tetragonal VMnAs (vanadium manganese arsenide) [P4/nmm, no. 129]
functional: LDA
near-Fermi-level density of states (DOS, window half-width ≈ 0.4 eV): 0.778 states/eV per atom
largest single-site spin moment (m_max): 3.116 μ_B

cubic Li-Ta-Os-Pb compound LiTaOsPb [F-43m, no. 216]
functional: PET-OMat-S+D3(BJ) (machine-learned potential)
bulk elastic modulus: 177 GPa

NaICl2 [P63/mmc]
functional: GAM
frequency of the lowest Γ-point optical mode (negative values denote imaginary frequencies): 26.79 cm⁻¹
mean clamped-ion dielectric constant: 3.097
long-wavelength refractive index n∞ averaged over polarisation directions: 1.760

orthorhombic Sc2TiO (scandium titanium oxide) [Cmmm, no. 65], keeping the Sc2ZrO lattice
functional: r2SCAN+rVV10
near-Fermi-level density of states (DOS, window half-width ≈ 0.2 eV): 0.842 states/eV per atom
average Fermi velocity: 2.802 10⁵ m/s